Computed values

[rev-vdW-DF2//r2SCAN+rVV10] otherwise hydrogen-terminated Si(110) surface, reaction Si2H6(g) → Si2H5* + H* (dissociative adsorption) at two top atoms that surface each other across a trough (bare Si and bare Si), 1.25 nm² surface cell (remark: not checked against measurements): adsorption energy before reaction (negative if bound) = -0.28 eV, reaction energy (from the separated reactants to the product) = -2.45 eV
[rev-vdW-DF2//r2SCAN+rVV10] bilayer-stepped 4H-SiC(0001), otherwise H-saturated, reaction SiH2Cl2(g) → SiHCl2* + H* (dissociative adsorption) at two neighbouring atoms of a step's edge (bare C and bare C), 2.62 nm² surface cell (remark: not checked against measurements): adsorption energy before reaction (negative if bound) = -0.30 eV, reaction energy (from the separated reactants to the product) = -3.70 eV
[r2SCAN+rVV10] α-cristobalite SiO2(101) with 4.9 single Si-OH groups per nm², reaction O-SiMe3* + H → O-SiMe2* + CH4 (ligand's removal by a hydrogen atom; following O-H* + SiMe3(NMe2) → O-SiMe3* + HNMe2; the grafted Si is bonded to one O of the surface), 1.63 nm² surface cell (remark: not checked against measurements): adsorption energy before reaction (negative if bound) = -0.02 eV, reaction energy (from the separated reactants to the separated products) = -0.65 eV, reaction energy (from the separated reactants to the adsorbed products, before desorption) = -0.82 eV, desorption energy of the gaseous product = 0.17 eV
[HSE06-D3(BJ)//r2SCAN+rVV10] β-Si3N4(0001) with 6.0 NH2 and 6.0 NH per nm², reaction Hf-N-H* + AlMe3 → Hf-N-AlMe2* + CH4 (next cycle's ligand exchange; following N-H* + HfCl4 → N-HfCl3* + HCl and then N-HfCl3* + NH3 → N-HfCl2(NH2)* + HCl and then N-HfCl2(NH2)* + NH3 → N-HfCl(NH2)2* + HCl and then N-HfCl(NH2)2* + NH3 → N-Hf(NH2)3* + HCl; the grafted Hf is bonded to one N and two NH2 of the surface), 1.50 nm² cell (remark: not checked against measurements): adsorption energy before reaction (negative if bound) = -1.96 eV, reaction energy (from the separated reactants to the separated products) = -2.31 eV, reaction energy (from the separated reactants to the separated products, at the best site found) = -2.48 eV, reaction energy (from the separated reactants to the adsorbed products, before desorption) = -2.47 eV, desorption energy of the gaseous product = 0.17 eV
[rev-vdW-DF2//r2SCAN+rVV10] hydroxylated monoclinic-phase HfO2 (-111), OH site density 2.3 per nm² terminal plus 2.3 per nm² bridging, reaction O-H* + Hf(MeCp)2Me(OMe) → O-Hf(MeCp)Me(OMe)* + MeCpH (first ligand exchange), 1.31 nm² surface cell (remark: not checked against measurements): adsorption energy before reaction (negative if bound) = -1.09 eV, reaction energy (from the separated reactants to the separated products) = -1.39 eV, reaction energy (from the separated reactants to the separated products, at the best site found) = -1.86 eV, reaction energy (from the separated reactants to the adsorbed products, before desorption) = -1.85 eV, desorption energy of the gaseous product = 0.46 eV
[ωB97M-V//r2SCAN+rVV10] Si0.5Ge0.5(100)-(2×1) slab with every dimer atom bonded to a single F, etch step (*Si)SiF3 + HF(g) → *SiH + SiF4(g) (HF breaking the last Si-Si back bond; once the site has reacted with 2 F2), site with one Si initially bonded to three F (1.56, 1.59, 1.60 Å) and one Si (2.34 Å), cell area 1.22 nm² (remark: not checked against measurements; one random arrangement of the alloy): adsorption energy before reaction (negative if bound) = -0.53 eV, reaction energy (from the separated reactants to the separated products) = -1.32 eV
[HSE06-D3(BJ)//r2SCAN+rVV10 with a CCSD(T) cluster correction] Ge(100)(2×1) with two H atoms per dimer (one on each Ge), etch step (*Ge)2(*GeH)GeH + HBr(g) → (*Ge)2(*GeH)GeBr + H2(g) (HBr replacing H), 1.28 nm² surface cell (remark: not checked against measurements): adsorption energy before reaction (negative if bound) = -0.23 eV, reaction energy (from the separated reactants to the separated products) = -0.83 eV, reaction energy (from the separated reactants to the adsorbed products, before desorption) = -0.90 eV, desorption energy of the gaseous product = 0.07 eV
[RPBE//r2SCAN+rVV10] diamond (111) face with all other surface sites capped by H atoms, reaction C2H4(g) → C2H4* (addition to dangling bonds; one C atom bonds to the bare site) at a bare C atom, H* on an C next to the site, 0.88 nm² cell (remark: not checked against measurements): adsorption energy before reaction (negative if bound) = 0.14 eV, reaction energy (from the separated reactants to the product) = 0.33 eV
[RPBE//r2SCAN+rVV10] clean Ge0.875Sn0.125(001)-2×1, strained to the lattice of Ge (−1.9%), reaction BH3(g) → BH2* + H* (dissociative adsorption) at the two atoms of one dimer (bare Ge and bare Ge), 2.56 nm² cell (remark: not checked against measurements; one random arrangement of the alloy): adsorption energy before reaction (negative if bound) = -0.87 eV
[ωB97M-V//r2SCAN+rVV10] fluorinated β-Ga2O3 (010) surface with an F coverage of 11.6 nm⁻², ligand transfer F* + SiHCl(CH3)2 → H* + SiFCl(CH3)2, which hands H to a top Ga atom (originally bonded to 3 F and 2 O), 1.37 nm² surface cell (remark: not checked against measurements; the surface is metastable, as it has a lower form): adsorption energy before reaction (negative if bound) = -0.95 eV, reaction energy (from the separated reactants to the separated products) = -0.51 eV, reaction energy (from the separated reactants to the adsorbed products, before desorption) = -1.49 eV, desorption energy of the gaseous product = 0.98 eV
[rev-vdW-DF2//r2SCAN+rVV10] bare bixbyite-type In2O3(111), ligand transfer O* + BF3 → O-BF2* + F*, which hands F to a top In atom (originally bonded to 5 O), 1.78 nm² surface cell (remark: not checked against measurements): adsorption energy before reaction (negative if bound) = -1.54 eV